{"formula": "a-Al0.57Si0.36Ca0.07O1.645", "xc": "r2SCAN+rVV10", "remark": "a learned potential made the glass", "constant-volume specific heat (harmonic approximation, 500 K) [J/(g K)]": 0.984, "constant-volume specific heat (harmonic approximation, 600 K) [J/(g K)]": 1.04}